Simulation summary

formula; case; method; remark; result
largely disordered AlCa on a-Al₂O₃, interfacial oxygen 4.5 nm⁻²; -; r²SCAN; a learned potential made the glass; work function of the parted electrode 2.885 eV
Ga in place of Si at the interface of PtSi(001) on Si(001); 0.84×10¹⁴ per cm²; r²SCAN; "the Fermi level reaches a band edge; an idealized interface; this method failed its lab check"; shift of the electron barrier (doped less clean) -0.01 eV
InP with an a-Hf₀.₆Si₀.₄O₂ overlayer; -; r²SCAN; "a learned potential made the glass; this method failed its lab check"; "insulator density 5.675 g/cm³; insulator's optical permittivity 3.046"
WSe₂/PtSeS heterobilayer; -; HSE06 with r2SCAN's spin-orbit shift; -; "calculated lower sheet's gap 2.111 eV; calculated upper sheet's gap 1.720 eV"
Cr(110)/MgGa₂O₄(001); -; r2SCAN+rVV10; -; spacing 1.17 Å
1L WSSe (Se side down)/Nb(100); -; r2SCAN+rVV10 with HSE06 band edges; this method failed a lab check: a barrier's change between two contacts, against spectra; "electron barrier 0.706 eV; hole barrier 1.224 eV"
α-Ga₂O₃(0001) with a Zr₅Pb₃ overlayer; -; r2SCAN with HSE06 band edges; this method failed its lab check; "electron barrier -0.32 eV; hole barrier 4.94 eV"
I4/m Ga₂Te₅(101)/Fm-3m CdO(100); -; r2SCAN+rVV10; -; "work of separation 0.69 J/m²; shortest distance across 1.87 Å; interface dipole 1.05 eV"
MgS₀.₇₅Te₀.₂₅/InP heterojunction grown on InP(110); -; HSE06 + spin-orbit coupling; -; "hole barrier from the first layer into the second -0.848 eV; calculated first layer's gap 3.026 eV; calculated second layer's gap 1.384 eV"
F-43m AlSb(110) on I-42d CuGaTe₂(110), lattice match 3; -; r2SCAN+rVV10; this method missed its lab check; "valence offset (film less substrate) -0.14 eV; conduction offset (film less substrate) 0.51 eV"
Os on a-Al₂O₃; -; r²SCAN; a learned potential made the glass; "work function of the parted electrode 4.915 eV; unrelaxed work of separation 1.654 J/m²"
Pd3P on AlP(001); -; r2SCAN with HSE06 band edges; this method failed its lab check; "electron barrier 0.74 eV; hole barrier 1.52 eV"
R-3m RbDyS₂(10-11)/Pnnm In₄Se₃(100); -; r2SCAN+rVV10; -; "work of separation 0.64 J/m²; shortest distance across 2.53 Å; interface dipole -1.94 eV"
Pm-3m TmIn3(110) on R-3c Al6Ge5(10-11); -; r2SCAN+rVV10 with HSE06 band edges; "this method failed a lab check: a barrier's change between two metals on one substrate; 4f levels left out"; "electron barrier 0.48 eV; hole barrier 0.33 eV"
Ge(110) with a TaRu overlayer; -; r2SCAN with HSE06 band edges; this method failed its lab check; "electron barrier 0.59 eV; hole barrier 0.06 eV"
R-3m Ca₂PI(10-14)/P4/nmm AgLaOS(102); -; r2SCAN+rVV10; -; "work of separation 0.74 J/m²; shortest distance across 2.31 Å; interface dipole -0.15 eV"
F-43m CdSe(110) on Cmc21 Gd3GaO6(110); -; r2SCAN+rVV10; -; "work of separation 0.66 J/m²; shortest distance across 2.23 Å; interface dipole 1.21 eV"
GaN with an a-Al₀.₈In₀.₂O₁.₅ overlayer; -; dielectric-dependent PBE0; a learned potential made the glass; calculated insulator gap 5.574 eV
F-43m GaSb(111)A/P-3c1 Mg₄Ta₂O₉(0001); -; r2SCAN+rVV10; -; "work of separation 0.72 J/m²; shortest distance across 2.16 Å; interface dipole 1.61 eV"
VIr on 6H-SiC(000-1); -; r2SCAN with HSE06 band edges; this method failed its lab check; "electron barrier 0.79 eV; hole barrier 2.11 eV"
Si(001) with an Ag₃Sn overlayer; -; r2SCAN with HSE06 band edges; this method failed its lab check; "electron barrier 0.59 eV; hole barrier 0.53 eV"
P4₁2₁2 TeO₂(110)/Im-3m Fe(110); -; r2SCAN+rVV10; "an idealized interface; this method failed its lab check"; "inverse interface capacitance with relaxed ions -0.3 m²/F; added equivalent oxide thickness with relaxed ions -0.1 Å"
N-terminated diamond(111) with a PdCoO₂ overlayer; -; r²SCAN; -; interface energy 2.94 J/m²
1L MoS₂ with an a-Hf₀.₇Ta₀.₃O₁.₃₁N₀.₅₆ overlayer; -; dielectric-dependent PBE0; "a learned potential made the glass; this method failed its lab check"; calculated insulator gap 3.981 eV
GaAs(110) with a RhAs overlayer; -; r²SCAN; -; interface energy 0.82 J/m²
I4/mmm Gd₂BiO₂(001) on top of P6₃/m Si₃N₄(10-10); -; r2SCAN+rVV10 with HSE06 band edges; "this method failed a lab check: a barrier's change between two metals on one substrate; 4f levels left out"; "electron barrier 3.51 eV; hole barrier 2.28 eV"
I-42d CdSiAs2(110) on F-43m CdTe(110); -; r2SCAN+rVV10 with HSE06 band edges; -; "valence offset (film less substrate) 0.24 eV; conduction offset (film less substrate) 0.41 eV"
Pm-3m SrTl(110)/Pm-3m NbO(100); -; r2SCAN+rVV10; -; "work of separation 1.80 J/m²; shortest distance across 2.92 Å; contact potential -0.24 eV"
crystalline MoWN₂ on a-Al₂O₃; -; r²SCAN; a learned potential made the glass; "work function of the parted electrode 4.754 eV; unrelaxed work of separation 2.109 J/m²"
P6₃/mcm Mn₅Ge₃(0001) on top of P4₂/nmc ZrO₂(101); -; r2SCAN+rVV10 with HSE06 band edges; this method failed a lab check: a barrier's change between two metals on one substrate; "electron barrier 1.21 eV; hole barrier 4.48 eV"
Zn₀.₃₁₂₅Mg₀.₆₈₇₅S₀.₈₁₂₅Se₀.₁₈₇₅/MgS₀.₉₃₇₅Se₀.₀₆₂₅ heterojunction grown on Zn₀.₉₃₇₅Cd₀.₀₆₂₅Se(001); -; HSE06 + spin-orbit coupling; -; "electron barrier from the first layer into the second 0.226 eV; hole barrier from the first layer into the second 0.461 eV; calculated first layer's gap 3.652 eV; calculated second layer's gap 4.339 eV"
Pna2₁ LiB₃O₅(100) on P2₁/m HfS₃(001); -; r2SCAN+rVV10 with HSE06 band edges; -; "valence offset (film less substrate) -2.14 eV; conduction offset (film less substrate) 4.34 eV"